DFT results

Crystal; Symmetry; System; Theory; Remark; Result
orthorhombic MgTa₂O₄; Pbcn, #60; -; r2SCAN meta-GGA; -; energy of formation -2.72 eV/atom
triclinic ZnHf₂Zr₃Ta₂O₁₆; P1̄, #2; (411̄) facet; r2SCAN meta-GGA; -; surface energy 1.09 J/m2
tetragonal GaAl₄As₅; I4̄, #82; -; r²SCAN+rVV10; -; "density 4.04 g/cm³; energy above competing phases 2 meV/atom; cohesive energy 3.90 eV/atom"
cubic Ba₂Sn; Fm3̄m, #225; -; G0W0 from r²SCAN (with r²SCAN's spin-orbit coupling added); -; "computed least direct gap by G0W0 with spin-orbit coupling 0.63 eV; computed excess of the least direct gap over the band gap by G0W0 with spin-orbit coupling 0.00 eV"
tetragonal SrLa₂O₄; I4̄2d, #122; -; r2SCAN meta-GGA; -; "density 6.64 g/cm³; energy above competing phases 66 meV/atom; cohesive energy 6.42 eV/atom"
1T-LiTiS₂; -; -; r2SCAN meta-GGA; -; energy of formation -1.63 eV/atom
orthorhombic BaC₂; Cmce, #64; -; r2SCAN meta-GGA; -; net moment 0.00 μB/atom
orthorhombic TaNb₃C₄; Cmmm, #65; -; DFT (PBEsol); -; volume 11.0 Å³/atom
monoclinic LaCu₂O₄; C2/m, #12; (011) facet; r2SCAN meta-GGA; -; ionization energy 4.77 eV
Sc3CoGa11; P4/mmm; -; r2SCAN meta-GGA; -; bulk modulus 92 GPa
orthorhombic ZnBeTe₂; Pna2₁, #33; -; G0W0 from r²SCAN (with r²SCAN's spin-orbit coupling added); -; "computed least direct gap by G0W0 with spin-orbit coupling 2.92 eV; computed excess of the least direct gap over the band gap by G0W0 with spin-orbit coupling 0.00 eV"
monoclinic Bi₃SbS₆; Pc, #7; -; HSE06 hybrid DFT; -; computed band gap 0.75 eV
orthorhombic HfTa₈MoGa₂; Cccm, #66; (101) facet; r2SCAN meta-GGA; -; work function 3.95 eV
tetragonal Sc₂RuAl; P4/mmm, #123; -; SCAN; -; computed band gap 0.00 eV
cubic Mg₃MoN₄; P4̄3m, #215; -; r2SCAN meta-GGA; -; "shear modulus 66 GPa; Young's modulus 170 GPa"
triclinic NbSbO₅; P1̄, #2; temperature: 300, grain: 50; HSE06 hybrid DFT; -; "lattice thermal conductivity in its best direction at 300 K by the Boltzmann equation in HSE06 18.36 W/(m K); mean lattice thermal conductivity with one isotope of each element at 300 K by the Boltzmann equation in HSE06 14.46 W/(m K); share of the heat-carrying phonons' scattering that is by four-phonon collisions at 300 K by the Boltzmann equation in HSE06 3.0 %; free path beyond which half of the heat is carried at 300 K by the Boltzmann equation in HSE06 66.9 nm; lattice thermal conductivity along a at 300 K by the Boltzmann equation in HSE06 14.50 W/(m K); lattice thermal conductivity along b at 300 K by the Boltzmann equation in HSE06 16.97 W/(m K)"
hexagonal HoTa₃O₆; P6₃22, #182; -; r2SCAN meta-GGA; 4f levels left out; computed band gap 1.80 eV
tetragonal TaB; I4₁/amd, #141; spin-orbit: if heavy; the Boltzmann equation for a metal (r²SCAN, scaled by Ziman's formula, with PBEsol's spin-orbit correction); -; phonon-limited resistivity at 77 K by Ziman's formula in r2SCAN, with any correction for spin-orbit coupling 1.51 μΩ cm
rhombohedral Mg₃VO₄; R3̄m, #166; -; r²SCAN+U; -; bulk modulus 171 GPa
tetragonal CuMg₂AlSe₄; I4̄2m, #121; -; HISS; -; "computed band gap by HISS 3.25 eV; computed excess of the least direct gap over the band gap by HISS 0.00 eV"
Ca4Ta3NbN8; P2/m; -; r2SCAN meta-GGA; -; bulk modulus 207 GPa
orthorhombic Mo₃Tc₂Si₃; Ibam, #72; spin-orbit: if heavy; r2SCAN meta-GGA; -; "logarithmic mean energy of the phonons that couple in r2SCAN, with any correction for spin-orbit coupling 17.5 meV; London penetration depth without defects in r2SCAN, with any correction for spin-orbit coupling 89 nm; coherence length without defects in r2SCAN, with any correction for spin-orbit coupling 14 nm; spread of the superconducting gap over the Fermi surface in r2SCAN, with any correction for spin-orbit coupling 53 %; product of λ and the phonons' mean square energy in r2SCAN, with any correction for spin-orbit coupling 441 meV²"
tetragonal Ag₂BeGeTe₄; I4̄, #82; (101) facet; r²SCAN+rVV10; -; surface energy 0.45 J/m2
anti-ThCr2Si2-type La₂BiO₂; -; -; r2SCAN meta-GGA; -; "density 7.28 g/cm³; energy above competing phases -101 meV/atom; cohesive energy 6.09 eV/atom; states at Fermi level 0.15 per eV per atom"
rhombohedral Zn₂SiS₂; R3m, #160; -; r2SCAN meta-GGA; -; bulk modulus 80 GPa
tetragonal BaPd₅Sb₄; I4̄, #82; -; r2SCAN meta-GGA; -; "shear modulus 15 GPa; Young's modulus 43 GPa"
chalcopyrite ZnGeSb₂; -; (112) facet; r²SCAN+rVV10; may be polar; surface energy 0.72 J/m2
triclinic Pb₂Se₁₁; P1, #1; -; r²SCAN+rVV10; -; energy of formation -0.17 eV/atom
r-BS; -; (0001) facet; r²SCAN+rVV10; -; surface energy 0.15 J/m2
tetragonal YCu₂Si₂; I4/mmm, #139; -; DFT (PBEsol); -; net moment 0.00 μB/atom
orthorhombic Sr₂Rh₃Ir₂B₄; Fddd, #70; -; r2SCAN meta-GGA; -; volume 14.3 Å³/atom
orthorhombic AlVO₄; Cmcm, #63; -; r2SCAN meta-GGA; -; computed least direct gap 3.54 eV